{"compound": "3C-SiC", "space_group": "F4̄3m", "system": "Ag_Si defect, 3C phase, S = 3/2 center with net charge 0 e, local symmetry close to Td", "method": "PBEsol on HSE06 geometries", "total silver spin population [electrons]": 0.44, "total carbon spin population [electrons]": 2.25, "total silicon spin population [electrons]": 0.31}